First-principles data

At the DFT-PBEsol level, Na3Li3Zn2NiO6 [No. 157] shows an electron spin polarization in an energy window around E_F of -99.64 % and a largest local spin magnetic moment μ_spin of 1.442 μ_B. At the DFT (r2SCAN) level, CoAg2Cu3 [No. 156] (remark: doubtful) shows an electron spin polarization in an energy window around E_F of -33.20 %. According to hybrid DFT (HSE06), MnCo2Ni9 [P4/mmm] (at 4 GPa) has an electron spin polarization in an energy window around E_F of -25.89 % and a largest local spin magnetic moment μ_spin of 3.901 μ_B. At the DFT-PBEsol level, EuMg5 [No. 191] shows an electron spin polarization in an energy window around E_F of 50.76 % and a largest local spin magnetic moment μ_spin of 6.937 μ_B.